Q: What does self-consistent phonons (a learned potential corrected by r²SCAN, on DFT's structure as the potential relaxed it when warm) give for YSrNaH6 in P3 (temperature: 300)?
A: The lowest static phonon frequency in the supercell at 300 K (SCPH, r2SCAN-corrected potential) is 14 cm-1, the static frequency of the softest cell-doubling mode at 300 K (SCPH, r2SCAN-corrected potential) is 19 cm-1, the static ω(Γ) of the lowest optical branch at T = 300 K (SCPH, ML potential corrected to r2SCAN) is 14 cm-1, the static frequency of the lowest zone-center optical phonon, if polar, at 300 K (SCPH, r2SCAN-corrected potential) is 14 cm-1, the degree of anharmonicity at 300 K with zero-point vibrations included (SCPH, ML potential corrected to r2SCAN) is 0.35 and the vibrational free energy F_vib at T = 300 K (SCPH, r²SCAN-corrected ML potential) is 97.7 meV atom⁻¹.